First-principles data

Calculations on CuAg3Si2Se6 in #1 with r2SCAN yield an energy of mixing from Cu2SiSe3 and Ag2SiSe3 in the Cm structure of 5.842 meV/atom.